Simulation summary

Formula  Space group  Method  Magnetic anisotropy constant K [MJ/m³]  E_MCA [meV per magnetic atom]
Sr3FeSbO7  I4mm  r2SCAN + spin-orbit coupling  -0.022  -0.022
Ni11Ge2Te4  P4mm  r2SCAN + spin-orbit coupling  -0.014  -0.0037